First-principles data

Task: estimate the r2SCAN on r2SCAN+rVV10 geometries result for a surface Ni atom (bonded to 4 Si, and to Cl and Ta of the adsorbate; 0.3 Å above the adsorbate-free surface's top heavy atom) beside intact adsorbed TaCl5 on clean NiSi(010) surface (indexed in Pnma with b as the shortest axis) (coverage 0.89 × 10¹⁴ cm⁻²) (remark: the thin slab distorts; the surface is metastable, as it has a lower form; at best metastable, as a reacted form is lower).
Answer: Bader charge on Ni in the ground state -0.32 e and final-state Bader charge of Ni, including the core-hole charge 0.04 e